First-principles data

Mo2Se3Te [P3m1], +1% biaxial strain in the (0001) plane, other dimensions held by LDA => hole effective mass (harmonic mean over directions) 0.947 mₑ
NaAgGeS3 [P21] by r2SCAN => ΔHf -0.64 eV atom⁻¹
chalcopyrite CuAlS2 [I-42d] by HSE06 => calculated direct gap Eg,dir 3.123 eV [experimental value: band gap = 3.49 eV (chalcopyrite, direct)]
Mg2BiVO6 [Cmcm] by PBE+U => highest spin moment of any atom 0.000 Bohr magnetons